First-principles data

K3BAs2 (C2/c), (110)-oriented surface, 19.0 Å film by r2SCAN+D3(BJ)-ATM+SOC (remark: doubtful: it includes the strain energy of another functional's geometry) → specific surface energy 0.3 J/m²
Hf2Zr3Rh3 (Immm), (100)-oriented surface, 8.5 Å film by SevenNet-0 (machine-learned potential) → specific surface energy 1.8 J/m²
SrPt2CuGa (I-4m2), (100)-oriented surface, 8.3 Å film by r2SCAN+SOC (remark: doubtful: it includes the strain energy of another functional's geometry) → specific surface energy 1.1 J/m²
SrCa2Zn2Ga2 (R-3m), (11-20) surface, 4.5 Å film by HSE12 (remark: doubtful: it includes the strain energy of another functional's geometry) → specific surface energy 0.7 J/m²
HfPt2Au (P4/mmm), (110)-oriented surface, 7.3 Å film by DFT-r2SCAN → specific surface energy 1.4 J/m²
CuZnAs (F-43m), (110)-oriented surface, 8.1 Å film by DFT (LDA) (remark: doubtful: it includes the strain energy of another functional's geometry) → specific surface energy 1.0 J/m²
In2SbSe (P4/mmm), (110)-oriented surface, 8.9 Å film by DFT (LDA) (remark: doubtful: it includes the strain energy of another functional's geometry) → specific surface energy 0.4 J/m²
Hf3C2N (P-3m1), (10-10)-oriented surface, 5.6 Å film by DFT-r2SCAN → specific surface energy 4.1 J/m²